| Crystal | System | Theory | Remark | Result |
|---|---|---|---|---|
| Ga-site W with added H close to the a-SiO2/a-InGaZnO4 interface | 2.7 Å deep in a-InGaZnO4, measured from interface 1 | HISS | one site in one model; one charge is only metastable; the glass itself may hold the carrier; the passivant doesn't stay bonded at the defect; includes a wider rearrangement of the stack; an unsure charge correction; not checked against measurements | ε(+4/+2) − E_VBM, a-InGaZnO4 3.82 eV |
| O-site N with added H close to the a-Al2O3/a-InGaZnO4 interface | 2.7 Å deep in a-Al2O3, measured from interface 1 | DFT-HSE06 | one site in one model; a metastable level; the passivant doesn't stay bonded at the defect; includes a wider rearrangement of the stack; an unsure charge correction; its depth differs with its charge; this method missed its lab check | ε(+5/+4) − E_VBM, a-InGaZnO4 2.55 eV; ε(+4/+3) − E_VBM, a-InGaZnO4 1.97 eV |
| Ga-site Sn with added H close to the a-HfO2/a-InGaZnO4 interface | 1.2 Å deep in a-InGaZnO4, measured from interface 1 | TASK | one site in one model; a metastable level in HSE06; the glass itself may hold the carrier; includes a wider rearrangement of the stack; the same calculation in HSE06 missed its lab check | ε(+1/0) − E_VBM, a-InGaZnO4 1.81 eV |